We ran PBEsol on Si: the Si(001) surface with 2 C and 1 O added, structure 00dd3d and found that its energy relative to the initial configuration is -1.65 eV.